K5SnAs3 (space group P21/c), +1% biaxial strain in the (001) plane, other dimensions held by GGA-PBEsol → effective mass of electrons 0.13 m0